Q: What does r²SCAN+rVV10 on rescaled rev-vdW-DF2 geometries give for the Rh(110) slab with a single Cu-for-Rh substitution at 5.2 Å depth (remark: the same calculation in rev-vdW-DF2 missed its lab check on pure metals)?
A: The substitution energy (Cu taken from solid Cu, Rh returned to solid Rh) is 0.26 eV.

Q: What does rev-vdW-DF2 give for Cu substituting for one Al atom in the first atomic layer of Al-terminated γ-TiAl(110) (indices given with respect to the four-atom unit cell) (remark: this method missed its lab check on pure metals)?
A: The substitution energy (Cu taken from solid Cu, Al returned to solid Al) is 0.62 eV and the segregation energy (from the like site 5.5 Å deep, negative if this site is favored) is -0.08 eV.

Task: estimate the rev-vdW-DF2 result for Si in place of one Co atom in the top plane of the ferromagnetic Co(0001) surface (remark: this method missed its lab check on pure metals).
Answer: substitution energy (Si taken from solid Si, Co returned to ferromagnetic solid Co) -1.46 eV and segregation energy (from the like site 4.0 Å deep, negative if this site is favored) -0.52 eV

Q: What does r²SCAN+rVV10 on rescaled rev-vdW-DF2 geometries give for Cl in place of one Ru atom 2.3 Å below the stepped Ru(10-15) surface (remark: the same calculation in rev-vdW-DF2 missed its lab check on pure metals; metastable, as the impurity lies over 1 eV lower away from the site)?
A: The substitution energy (Cl taken from gaseous HCl minus ½ H2, Ru returned to solid Ru) is 4.30 eV and the segregation energy (from the like site 3.9 Å deep, negative if this site is favored) is -0.16 eV.

Q: What does BEEF-vdW on rescaled rev-vdW-DF2 geometries give for the W(100) slab with a single Cl-for-W substitution at 3.1 Å depth (remark: the same calculation in rev-vdW-DF2 missed its lab check on pure metals)?
A: The substitution energy (Cl taken from gaseous HCl minus ½ H2, W returned to solid W) is 5.14 eV and the segregation energy (from the like site 4.6 Å deep, negative if this site is favored) is -0.49 eV.

Task: estimate the RPBE on rescaled rev-vdW-DF2 geometries result for F in place of one Si atom 0.3 Å below the Si-terminated C49-TiSi2(021) surface (axes a < c < b, F relaxes off the site) (remark: the same calculation in rev-vdW-DF2 missed its lab check on pure metals; the real surface would probably be partly covered by its own adatoms).
Answer: substitution energy (F taken from gaseous HF minus ½ H2, Si returned to solid Si) -0.81 eV and segregation energy (from the like site 5.1 Å deep, negative if this site is favored) -3.23 eV

Task: estimate the BEEF-vdW on rescaled rev-vdW-DF2 geometries result for Ni in place of one Si atom 3.1 Å below the Si-terminated PtSi(011) surface (axes b < a < c, Ni relaxes off the site) (remark: the same calculation in rev-vdW-DF2 missed its lab check on pure metals).
Answer: substitution energy (Ni taken from ferromagnetic solid Ni, Si returned to solid Si) 0.83 eV and segregation energy (from the like site 5.1 Å deep, negative if this site is favored) 0.02 eV

Task: estimate the BEEF-vdW on rescaled rev-vdW-DF2 geometries result for N in place of one Al atom in the top plane of the Al-terminated RuAl(100) surface (N relaxes off the site) (remark: the same calculation in rev-vdW-DF2 missed its lab check on pure metals).
Answer: substitution energy (N taken from gaseous NH3 minus 3/2 H2, Al returned to solid Al) 2.87 eV and segregation energy (from the like site 5.8 Å deep, negative if this site is favored) -1.98 eV

Q: What does r²SCAN+rVV10 on rescaled rev-vdW-DF2 geometries give for Sn in place of one Ir atom 0.7 Å below the stepped Ir(211) surface (remark: the same calculation in rev-vdW-DF2 missed its lab check on pure metals)?
A: The substitution energy (Sn taken from solid α-Sn, Ir returned to solid Ir) is -1.57 eV and the segregation energy (from the like site 4.6 Å deep, negative if this site is favored) is -2.25 eV.

Task: estimate the rev-vdW-DF2 result for Si-substituted NiAl(110) (one Al replaced in the terminating Al/Ni plane) (remark: this method missed its lab check on pure metals).
Answer: substitution energy (Si taken from solid Si, Al returned to solid Al) 0.17 eV and segregation energy (from the like site 4.2 Å deep, negative if this site is favored) -0.23 eV

Task: estimate the BEEF-vdW on rescaled rev-vdW-DF2 geometries result for Ni in place of one Al atom 4.7 Å below the Al-terminated θ-CuAl2(001) surface (remark: the same calculation in rev-vdW-DF2 missed its lab check on pure metals).
Answer: substitution energy (Ni taken from ferromagnetic solid Ni, Al returned to solid Al) -0.10 eV

Q: What does r²SCAN+rVV10 on rescaled rev-vdW-DF2 geometries give for the Sn_Si defect 1.9 Å beneath the Co/Si-terminated (110) surface of CoSi₂ (remark: the same calculation in rev-vdW-DF2 missed its lab check on pure metals)?
A: The substitution energy (Sn taken from solid α-Sn, Si returned to solid Si) is 1.71 eV and the segregation energy (from the like site 3.8 Å deep, negative if this site is favored) is -0.06 eV.

Task: estimate the rev-vdW-DF2 result for Cu in place of one Si atom in the top plane of the Si-terminated ZrSi2(021) surface (axes c < a < b) (remark: this method missed its lab check on pure metals).
Answer: substitution energy (Cu taken from solid Cu, Si returned to solid Si) 1.08 eV

Task: estimate the rev-vdW-DF2 result for Pt in place of one Si atom 4.5 Å below the Si-terminated hexagonal MoSi2(10-11) surface (remark: this method missed its lab check on pure metals).
Answer: substitution energy (Pt taken from solid Pt, Si returned to solid Si) 1.25 eV

Q: What does RPBE on rescaled rev-vdW-DF2 geometries give for the Cu(110) slab with a single Ti-for-Cu substitution at 2.5 Å depth (remark: the same calculation in rev-vdW-DF2 missed its lab check on pure metals)?
A: The substitution energy (Ti taken from solid Ti, Cu returned to solid Cu) is -0.01 eV and the segregation energy (from the like site 3.7 Å deep, negative if this site is favored) is -0.27 eV.

Task: estimate the rev-vdW-DF2 result for the F_Sc defect 2.6 Å beneath the Al/Sc-terminated (111) surface of Al₃Sc (F displaced from the lattice site after relaxation) (remark: this method missed its lab check on pure metals).
Answer: substitution energy (F taken from gaseous HF minus ½ H2, Sc returned to solid Sc) 1.78 eV and segregation energy (from the like site 4.9 Å deep, negative if this site is favored) -0.49 eV